r²SCAN+U gives Sr6Ni2RuO12 in #12 a single-crystal elastic constant C44 of 64.3 GPa, a single-crystal elastic constant C55 of 62.7 GPa, a single-crystal elastic constant C66 of 68.3 GPa, a single-crystal elastic constant C15 of -0.6 GPa, a single-crystal elastic constant C25 of -0.3 GPa and a single-crystal elastic constant C35 of 0.5 GPa.
r²SCAN+rVV10 gives C10H11NO3S in #2 an EFG Vzz (N) of 5.78 ×10²¹ V/m², a η of the EFG at N of 0.67, a magnitude of CQ(N) of 2.86 MHz, a maximum nitrogen nuclear quadrupole resonance (NQR) frequency of 2.62 MHz, an EFG Vzz (S) of 3.12 ×10²¹ V/m² and a η of the EFG at S of 0.17.
r²SCAN+rVV10 gives KNbI3Cl3 in #160 a mn* parallel to the (001) plane of 1.4 m_0 and an electron effective mass me* along the c direction of 1.5 m_0.
r2SCAN gives EuSeO3 in Pnma an O 2p PDOS per atom integrated over occupied states of 4.7 and an O 2p-band center vs. VBM (occupied states) of -6.18 eV.
r2SCAN gives Hf5AlPb2 in I4/mcm a DOS(EF) of 0.78 per eV per atom.
r2SCAN predicts that AgHf(BO3)2 in #15 has a magnetic moment per atom of 0.0 μB per atom.
r2SCAN gives Sr4Pd2Ag5 in #10 an interband imaginary permittivity ε″ at 0.5 eV of 29, an interband imaginary permittivity ε″ at 0.75 eV of 21, an interband imaginary permittivity ε″ at 1 eV of 15, an interband imaginary permittivity ε″ at 1.25 eV of 13, an interband imaginary permittivity ε″ at 1.5 eV of 14 and an interband imaginary permittivity ε″ at 2 eV of 11.
r2SCAN predicts that CaTi2Ir2 in #139 has a free-carrier plasma energy without interband screening of 3.43 eV, a minimum principal-axis bare plasma energy ħω_p,min of 3.24 eV, a lowest-energy plasmon of 10.95 eV, a solar absorptance of an opaque sample of 51 %, a visible transmittance T_vis at a film thickness of 10 nm of 31 % and a width of the photon-energy range with hyperbolic dispersion of 0.00 eV.
r2SCAN gives Sc2CoNiAl in #44 (remark: metallic, and in good metals electrons carry most of the heat) an electronic contribution to the thermal conductivity at 300 K (Wiedemann–Franz law) of 30 W/(m·K), a bulk modulus divided by modulus of rigidity of 2.51, a speed of longitudinal sound waves of 6.13 km s⁻¹, a transverse acoustic velocity of 3.12 km s⁻¹, an average sound speed v_avg of 3.50 km s⁻¹, a Debye temperature θD of 415 K and a minimum phonon thermal conductivity of 1.1 W/(m·K).
r2SCAN gives MgOs3B4 in #63 an interband imaginary permittivity ε″ at 3 eV of 15 and an interband imaginary permittivity ε″ at 5 eV of 13.
r²SCAN+rVV10 predicts that Fr3Rb2(O2)4 in #12 has a magnetic moment per atom of 0.2 μB per atom.
r²SCAN+rVV10 gives C18H15Cl6NO5 in #1 a single-crystal elastic constant C24 of 0.5 GPa, a single-crystal elastic constant C25 of 0.6 GPa, a single-crystal elastic constant C26 of -1.6 GPa, a single-crystal elastic constant C34 of -2.7 GPa, a single-crystal elastic constant C35 of -4.6 GPa and a single-crystal elastic constant C36 of 2.3 GPa.